First-principles data

Ir(111) surface with a 1/4 ML (2×2) oxygen overlayer in fcc hollow sites, Cl atom (in Cl5W; bonded to W; Cl-W 2.25 Å; one of 2 alike) of reacted WCl6 (split into Cl5W (on Ir and O) and Cl (on Ir)), θ = 0.98 nm⁻² | PBEsol ΔSCF on r2SCAN+rVV10 geometries (remark: its lab check passed, but had no case like this; other products may be lower) | Cl 2p3/2 binding energy (referenced to the Fermi level, calibrated to one measured line) 198.13 eV
α-cristobalite SiO2 (101) with silanol number αOH = 4.9 nm⁻² (single silanols), Cl atom (bonded to Ga; accepting an H bond from O; one of 3 alike) of intact adsorbed GaCl3, θ = 0.61 nm⁻² | HSE06 ΔSCF on r2SCAN+rVV10 geometries (remark: its lab check passed, but had no case like this) | Cl 2p3/2 BE (vs. E_vac of the adsorbate-free surface, one-point calibration to experiment) 205.05 eV